compound, space group, case, functional, static permittivity
GaAl7P8, #6, uniaxial strain ∥ [010]: +1%, DFT-r2SCAN, 10
Ca3CdO4, #65, uniaxial strain ∥ [100]: -0.5%, DFT-PBEsol, 16
Na2Te, Fm-3m, +2.4% uniaxial strain along [111], PW91, 8
ScInN2, #166, -, DFT-PBE, 49